Compound & Space group & Method & Result \\
\hline
LaPd4GaAl2 & R-3m & r2SCAN & interband ε2 (3 eV) 6.5; interband ε2 (5 eV) 6.6 \\
triclinic LaNiCu$_2$ & P$\bar{1}$ & r2SCAN & interband ε2 (0.5 eV) 73; interband ε2 (0.75 eV) 44; interband ε2 (1 eV) 35; interband ε2 (1.25 eV) 26; interband ε2 (1.5 eV) 20; interband ε2 (2 eV) 20 \\
orthorhombic YMgPt$_2$Ga$_4$ & Amm2 & r2SCAN & interband ε2 (0.5 eV) 56; interband ε2 (0.75 eV) 41; interband ε2 (1 eV) 36; interband ε2 (1.25 eV) 28; interband ε2 (1.5 eV) 22; interband ε2 (2 eV) 20 \\
rhombohedral Sc$_4$CuAu$_2$Zn & R$\bar{3}$m & r2SCAN & interband ε2 (3 eV) 8.7; interband ε2 (5 eV) 7.8 \\
YbRh & Pm-3m & r2SCAN & interband ε2 (3 eV) 7.5; interband ε2 (5 eV) 9.6 \\
hexagonal Mg$_2$Ni$_3$Sn & P6$_3$/mmc & r2SCAN & interband ε2 (0.5 eV) 111; interband ε2 (0.75 eV) 72; interband ε2 (1 eV) 44; interband ε2 (1.25 eV) 30; interband ε2 (1.5 eV) 22; interband ε2 (2 eV) 12 \\
triclinic Mg$_4$Ag$_2$Zn$_2$Ga & P$\bar{1}$ & r2SCAN & interband ε2 (0.5 eV) 104; interband ε2 (0.75 eV) 87; interband ε2 (1 eV) 58; interband ε2 (1.25 eV) 51; interband ε2 (1.5 eV) 45; interband ε2 (2 eV) 25 \\
tetragonal MgNbPd$_6$ & P4/mmm & r2SCAN & interband ε2 (3 eV) 20; interband ε2 (5 eV) 7.0 \\
orthorhombic FeAl$_6$ & Cmcm & r2SCAN & interband ε2 (0.5 eV) 68; interband ε2 (0.75 eV) 37; interband ε2 (1 eV) 34; interband ε2 (1.25 eV) 38; interband ε2 (1.5 eV) 46; interband ε2 (2 eV) 39 \\
orthorhombic Pd$_5$Au$_6$ & Cmmm & r2SCAN & interband ε2 (3 eV) 10; interband ε2 (5 eV) 4.9 \\
rhombohedral In$_2$AsSe & R$\bar{3}$m & r2SCAN & interband ε2 (0.5 eV) 20; interband ε2 (0.75 eV) 7.2; interband ε2 (1 eV) 3.4; interband ε2 (1.25 eV) 3.1; interband ε2 (1.5 eV) 3.6; interband ε2 (2 eV) 5.8 \\
tetragonal IrPt$_4$Cu$_3$ & I4/mmm & r2SCAN & interband ε2 (0.5 eV) 131; interband ε2 (0.75 eV) 77; interband ε2 (1 eV) 71; interband ε2 (1.25 eV) 82; interband ε2 (1.5 eV) 48; interband ε2 (2 eV) 26 \\